| Formula | Space group | Method | Remark | Result |
|---|---|---|---|---|
| monoclinic ZrPdSi₃ | No. 10 | DFT (r2SCAN) | - | V/N 17 Å³/atom |
| Mg2ScCr3S8 | R-3m | DFT (r2SCAN) | - | formation energy relative to the convex hull 21 meV per atom; cohesive energy Ec 4.40 eV/atom; D_calc 3.07 g cm⁻³ |
| rhombohedral AlGeS | No. 166 | r2SCAN+rVV10 | - | compression modulus 42 GPa |
| orthorhombic PbIn₂O₅ | No. 63 | DFT (r2SCAN) | - | hole effective mass along the c axis 0.39 m_e; mh* along b 6.5 m_e; m*h,a 42 m_e |
| LiLa2HfS5 | Cmc21 | DFT (r2SCAN) | - | DOS at the Fermi level (SOC included) 0.19 per eV per atom; SOC-corrected cohesive energy 5.45 eV/atom |
| cubic Sc₆Ir₇Al₁₆ | No. 225 | DFT (r2SCAN) | - | distance between the nearest iridium and aluminum atoms 2.51 Å; distance between the nearest scandium and aluminum atoms 2.95 Å |
| tetragonal CaRu₄P₃ | No. 123 | DFT (r2SCAN) | - | heat of formation -0.8 eV/atom |
| tetragonal KTlMgF₄ | No. 107 | DFT (r2SCAN) | - | distance between the nearest magnesium and fluorine atoms 1.98 Å; distance between the nearest thallium and fluorine atoms 2.75 Å; distance between the nearest potassium and fluorine atoms 2.81 Å |
| cubic Hf₄Pd₇Ga₆ | No. 229 | DFT (r2SCAN) | - | mean Hf Bader volume 14.2 Å^3; mean Pd Bader volume 18.6 Å^3; mean Ga Bader volume 15.2 Å^3 |
| AgIrTeO6 | P-31c | hybrid DFT (HSE06) | - | calculated energy gap 0.9 eV |
| orthorhombic Mn₂Au₃Zn | No. 65 | DFT (r2SCAN) | - | Mn 3d PDOS per atom integrated over occupied states 5.5; EF-referenced center of mass of the occupied Mn 3d partial DOS -3.52 eV; Au 5d PDOS per atom integrated over occupied states 9.7; EF-referenced center of mass of the occupied Au 5d partial DOS -5.14 eV; Zn 3d PDOS per atom integrated over occupied states 10; EF-referenced center of mass of the occupied Zn 3d partial DOS -7.81 eV |
| hexagonal Y₃IrAl₃GeSi | No. 174 | DFT (r2SCAN) | metallic, and in good metals electrons carry most of the heat | bulk modulus divided by modulus of rigidity 1.36; longitudinal wave velocity 5.84 km s⁻¹; shear wave velocity 3.55 km s⁻¹; Debye sound velocity vD 3.93 km s⁻¹; T_Debye 434 K; minimum lattice thermal conductivity 0.99 W/(m K) |
| tetragonal Ta₃NbFe₂ | No. 123 | DFT (r2SCAN) | - | bare plasma frequency ωpl 4.38 eV; Fermi-surface rms average of vF 4.10 ×10⁵ m/s; ρ·λ 11.5 ×10⁻¹⁶ Ω m²; smallest intraband plasma frequency 2.00 eV; maximum plasma frequency 5.17 eV; best-axis ρλ 8.30 ×10⁻¹⁶ Ω m² |
| orthorhombic Sr₂Rh₅Zn₅ | No. 47 | DFT (r2SCAN) | - | Sr 4d projected DOS at the Fermi level (states/eV per Sr atom) 0.23; Rh 4d projected DOS at the Fermi level (states/eV per Rh atom) 0.64; Zn 3d projected DOS at the Fermi level (states/eV per Zn atom) 0.013 |
| trigonal Na₁₄Mg₂S₉ | No. 147 | DFT (r2SCAN) | - | splitting of the top two valence bands 0.00 eV |
| Fe8Co | I4/mmm | r2SCAN+SOC | - | magnetic anisotropy energy density 0.11 MJ/m³; magnetic anisotropy ΔE 0.0077 meV per magnetic atom; magnetocrystalline anisotropy field μ₀H_A 0.10 T; hardness parameter κ 0.14; theoretical (BH)_max 202 kJ/m³; spin part of the magnetisation 2.57 T |
| orthorhombic LaYAl₃ | No. 63 | DFT (r2SCAN) | - | C_abs/V of a small sphere in water (400–700 nm) 19 μm²/μm³; C_abs/V of a small sphere in water (700–1350 nm) 6.3 μm²/μm³ |
| Sc2InAl | Cmmm | DFT (r2SCAN) | - | R(450 nm) 48 %; R(550 nm) 48 %; R(633 nm) 49 %; R(650 nm) 50 % |
| orthorhombic YAg₅Al₂ | No. 71 | DFT (r2SCAN) | - | Y 4d PDOS per atom integrated over occupied states 2.1; EF-referenced center of mass of the occupied Y 4d partial DOS -1.98 eV; Ag 4d PDOS per atom integrated over occupied states 9.8; EF-referenced center of mass of the occupied Ag 4d partial DOS -5.23 eV; Al 3p PDOS per atom integrated over occupied states 2.6; EF-referenced center of mass of the occupied Al 3p partial DOS -2.97 eV |
| triclinic Cr₂O₅ | No. 2 | r2SCAN+U+rVV10 | - | electron effective mass m* 6.20 m_e |
| tetragonal CuAuGa | No. 131 | DFT (r2SCAN) | - | imaginary part of the interband dielectric function at 0.5 eV 22; imaginary part of the interband dielectric function at 0.75 eV 32; imaginary part of the interband dielectric function at 1 eV 35; imaginary part of the interband dielectric function at 1.25 eV 30; imaginary part of the interband dielectric function at 1.5 eV 20; imaginary part of the interband dielectric function at 2 eV 23 |
| cubic LaMn₄Sb₁₂ | No. 204 | DFT (r2SCAN) | - | average Bader charge of La 1.49 e; average Bader charge of Mn 0.55 e; average Bader charge of Sb -0.31 e |
| Ti2Ir2BiAs | Pm | DFT (r2SCAN) | - | average Bader charge of Ti 1.50 e; average Bader charge of Ir -1.42 e; average Bader charge of Bi 0.08 e; average Bader charge of As -0.25 e |
| orthorhombic SrIrSb₂ | No. 63 | r2SCAN+rVV10 | - | distance between the nearest iridium and antimony atoms 2.57 Å; distance between the nearest strontium and antimony atoms 3.45 Å |
| NbRh2Pd | P4/mmm | DFT (r2SCAN) | - | compression modulus 254 GPa |
| CaYPt4Si4 | P4mm | DFT (r2SCAN) | - | R(450 nm) 34 %; R(550 nm) 50 %; R(633 nm) 57 %; R(650 nm) 59 % |
| K2RuO2F4 | C2/m | DFT (r2SCAN) | - | V/N 15 Å³/atom |
| RbNaFe2Br8 | C2/m | r2SCAN+U+rVV10 | - | distance between the nearest iron and bromine atoms 2.34 Å; distance between the nearest sodium and bromine atoms 2.89 Å; distance between the nearest rubidium and bromine atoms 3.44 Å |
| orthorhombic Mg₂CuGa | No. 63 | DFT (r2SCAN) | - | wavelength of the reflectance dip 610 nm; reflectance R(λ_dip) 65 % |
| monoclinic PdSbAs₂ | No. 12 | DFT (r2SCAN) | - | imaginary part of the interband dielectric function at 0.5 eV 38; imaginary part of the interband dielectric function at 0.75 eV 31; imaginary part of the interband dielectric function at 1 eV 33; imaginary part of the interband dielectric function at 1.25 eV 36; imaginary part of the interband dielectric function at 1.5 eV 33; imaginary part of the interband dielectric function at 2 eV 20 |
| triclinic Ag₅Ga₂Sn₂ | No. 2 | DFT (r2SCAN) | - | DOS at the Fermi level (SOC included) 0.28 per eV per atom |
| Ba8As5At | I-4 | r2SCAN+rVV10 | - | distance between the nearest barium and arsenic atoms 3.23 Å; distance between the nearest barium and astatine atoms 3.57 Å |